Computed values

transition-state theory on r²SCAN+rVV10 run on α-cristobalite SiO2(101) terminated by 4.9 non-geminal single silanol groups per nm², reaction O-VO(OiPr)2* + H2O + H2O → O-VO(OH)(OiPr)* + iPrOH + H2O (co-reactant's ligand exchange; following O-H* + VO(OiPr)3 → O-VO(OiPr)2* + iPrOH; the grafted V is bonded to one O of the surface), periodic surface cell, 1.63 nm² (remark: this method missed its lab check on barriers; a higher saddle may lie on the way; the products lie above the transition state) finished: log10 of the rate coefficient in s⁻¹ for crossing the barrier out of the adsorbed state at 100 °C = 2.5, log10 of the rate coefficient in s⁻¹ for crossing the barrier out of the adsorbed state at 200 °C = 4.3, log10 of the rate coefficient in s⁻¹ for crossing the barrier out of the adsorbed state at 300 °C = 5.5, log10 of the rate coefficient in s⁻¹ for crossing the barrier out of the adsorbed state at 400 °C = 6.3
transition-state theory on rev-vdW-DF2//r²SCAN+rVV10 run on (110)-oriented germanium in which every top surface atom carries one H atom, etch step (*Ge)(*GeH)GeF2 + HF(g) + HF(g) → (*Ge)GeF3 + *GeH2 + HF(g) (HF breaking the Ge-Ge chain bond, with a second HF as the proton's relay; once the site has reacted with 1 HF), supercell cross-section 1.36 nm² (remark: r2SCAN+rVV10 missed its lab check on barriers) finished: common logarithm of the rate coefficient in s⁻¹ for crossing the barrier from the adsorbed state at 25 °C = -14.3, common logarithm of the rate coefficient in s⁻¹ for crossing the barrier from the adsorbed state at 250 °C = -3.1, common logarithm of the rate coefficient in s⁻¹ for crossing the barrier from the adsorbed state at 600 °C = 2.8
transition-state theory on rev-vdW-DF2//r²SCAN+rVV10 run on otherwise uncovered silicon (001) surface with 2×1 periodicity, reaction F* + H* → HF(g) (recombinative desorption) at facing atoms of two dimer rows (Si-F and Si-H), periodic surface cell, 2.36 nm² (remark: r2SCAN+rVV10 missed its lab check on barriers; a state with two lone dangling bonds may have a lower, spin-polarized form) finished: log10 of k in 1/s for the activated step at a temperature of 400 °C = -4.6, log10 of k in 1/s for the activated step at a temperature of 600 °C = -0.4, log10 of k in 1/s for the activated step at a temperature of 800 °C = 2.2, log10 of k in 1/s for the activated step at a temperature of 1000 °C = 4.1
transition-state theory on RPBE//r²SCAN+rVV10 run on (0001) face of beta-Si3N4 carrying 6.0 OH and 6.0 NH groups per square nanometer, etch step (*N)2(*NH)Si(OH) + HF(g) + NH3(g) → (*N)(*NH)SiF(OH) + *NH + NH3(g) (HF breaking the Si-N back bond (to *N), with NH3 as the proton's relay), supercell cross-section 1.50 nm² (remark: r2SCAN+rVV10 missed its lab check on barriers; a higher saddle may lie on the way; a proton is already shared or passed in the adsorbed state; the saddle covers only a later part of the step; the surface is metastable, as it has a lower form) finished: common logarithm of the rate coefficient in s⁻¹ for crossing the barrier from the adsorbed state at 25 °C = -14.3, common logarithm of the rate coefficient in s⁻¹ for crossing the barrier from the adsorbed state at 250 °C = -2.2, common logarithm of the rate coefficient in s⁻¹ for crossing the barrier from the adsorbed state at 600 °C = 4.2
transition-state theory on HSE06-D3(BJ)//r²SCAN+rVV10 run on (2×1) Si0.5Ge0.5(100) with one chlorine atom chemisorbed on each atom of the surface dimers, etch step (*Si)GeCl3 + *Si-Cl → *Si-*Si + GeCl4(g), where the two that stay were already bonded before the step (GeCl4 leaving, with a neighbour's Cl; once the site has reacted with 2 HCl), four-coordinate Ge site, Ge-Cl = 2.15/2.15/2.15 Å and Ge-Si = 2.43 Å in the initial state, 2.43 Å bond dissociates, 1.22 nm² periodic cell (remark: r2SCAN+rVV10 missed its lab check on barriers; includes the strain of a crowded layer; one random arrangement of the alloy) finished: log (base 10) of the elementary rate constant for barrier crossing, in 1/s, at a temperature of 25 °C = -18.2, log (base 10) of the elementary rate constant for barrier crossing, in 1/s, at a temperature of 250 °C = -4.3, log (base 10) of the elementary rate constant for barrier crossing, in 1/s, at a temperature of 600 °C = 3.0